Compound, Space group, System, Theory, Remark, Result
Na2PdCl6, -, "neutral sodium on the palladium site in a sheet, 36-atom simulation cell", r2SCAN, -, net spin magnetisation per cell 3 Bohr magnetons; largest atomic spin magnetic moment 0.383 Bohr magnetons
Sr3Cu2Zn2Sb4, P-3m1, "gallium at the zinc position, 1 out of 6", PBEsol, doubtful, net spin magnetisation per cell 0.293 Bohr magnetons; largest atomic spin magnetic moment 0.014 Bohr magnetons
Al2PAs, Pca21, "S substituting for As, 1 in 8", LDA, -, net spin magnetisation per cell 0.926 Bohr magnetons; largest atomic spin magnetic moment 0.283 Bohr magnetons
AgTl2CrCl6, C2/m, "cadmium at the thallium position, 1 out of 8", r2SCAN, -, net spin magnetisation per cell 13 Bohr magnetons; largest atomic spin magnetic moment 3.096 Bohr magnetons
Sc2MnS4, C2/m, "gold at the manganese position, 1 out of 4", mBEEF, -, net spin magnetisation per cell 4.008 Bohr magnetons; largest atomic spin magnetic moment 4.439 Bohr magnetons
NiBF5, C2/c, -, r²SCAN+rVV10, -, net spin magnetisation per cell 8 Bohr magnetons; largest atomic spin magnetic moment 1.765 Bohr magnetons
CaF2, Fm-3m, "Bi substituting for Ca, 1 in 16", vdW-DF2, -, net spin magnetisation per cell 0.999 Bohr magnetons; largest atomic spin magnetic moment 0.422 Bohr magnetons
ScAuSnS2Se, Cmcm, "arsenic at the selenium position, 1 out of 6", r2SCAN, doubtful, net spin magnetisation per cell 0.250 Bohr magnetons; largest atomic spin magnetic moment 0.053 Bohr magnetons
LiBC4N4, P-43m, "Zn substituting for B, 1 in 4", PBEsol, -, net spin magnetisation per cell 1 Bohr magnetons; largest atomic spin magnetic moment 0.105 Bohr magnetons
Mn2GeI6, -, "neutral manganese-site vacancy in a sheet, 36-atom simulation cell", r²SCAN+rVV10, not the ground state, net spin magnetisation per cell 33 Bohr magnetons; largest atomic spin magnetic moment 4.621 Bohr magnetons
VFe4Al3, P4/mmm, "neutral iron-site vacancy (8-fold site), 32-atom simulation cell", BEEF-vdW, doubtful, net spin magnetisation per cell 4.505 Bohr magnetons
ScBi2InO6, R3, "tin at the bismuth position (site 2 of 2), 1 out of 8", r²SCAN+rVV10, -, net spin magnetisation per cell 1 Bohr magnetons; largest atomic spin magnetic moment 0.208 Bohr magnetons
stibnite Sb2S3, Pnma, "silicon at the antimony position (3-fold site), 1 out of 16", LDA, -, net spin magnetisation per cell 1 Bohr magnetons; largest atomic spin magnetic moment 0.532 Bohr magnetons
Mg3Cd4S6Se, Cm, "gold at the cadmium position (site 1 of 4), 1 out of 8", mBEEF, -, net spin magnetisation per cell 1.002 Bohr magnetons; largest atomic spin magnetic moment 0.259 Bohr magnetons
CaAlB3O7, Cmme, "neutral Al vacancy, 48-atom cell", r2SCAN, -, net spin magnetisation per cell 3 Bohr magnetons; largest atomic spin magnetic moment 0.590 Bohr magnetons
Cs2AuBi, Cmcm, "Te substituting for Bi, 1 in 8", HLE16, doubtful, net spin magnetisation per cell 0.998 Bohr magnetons
thortveitite (Sc2Si2O7), C2/m, "Nb substituting for Si, 1 in 8", optB88-vdW, -, net spin magnetisation per cell 0.999 Bohr magnetons; largest atomic spin magnetic moment 0.555 Bohr magnetons
RbNaCuP, P2_1/m, "neutral phosphorus-site vacancy, 32-atom simulation cell", r²SCAN+D3(BJ)-ATM, -, net spin magnetisation per cell 0.987 Bohr magnetons
BiTaO4, P-1, "nickel at the tantalum position (site 1 of 2), 1 out of 4", MS-PBEl, -, net spin magnetisation per cell 1 Bohr magnetons; largest atomic spin magnetic moment 0.270 Bohr magnetons
Ba2LaTaO6, C2/m, "Rb substituting for Ba, 25% Rb", mTASK, -, net spin magnetisation per cell 1 Bohr magnetons; largest atomic spin magnetic moment 0.603 Bohr magnetons
wolframite-type NiMoO4, P2/c, "bismuth at the nickel position, 1 out of 4", r2SCAN, not the ground state, net spin magnetisation per cell 5 Bohr magnetons; largest atomic spin magnetic moment 1.624 Bohr magnetons
SrLa2S2F4, I4/mmm, "barium at the lanthanum position, 1 out of 10", DSH, doubtful, net spin magnetisation per cell 1 Bohr magnetons
ZnO, -, "palladium at the zinc position, 1 out of 18", PBEsol, -, net spin magnetisation per cell 2.074 Bohr magnetons; largest atomic spin magnetic moment 1.085 Bohr magnetons
wolframite InNbO4, -, "zirconium at the indium position, 1 out of 4", r2SCAN, "doubtful: the moment doesn't fit the electron count, so bands are partly filled on this k-mesh", net spin magnetisation per cell 0.506 Bohr magnetons; largest atomic spin magnetic moment 0.082 Bohr magnetons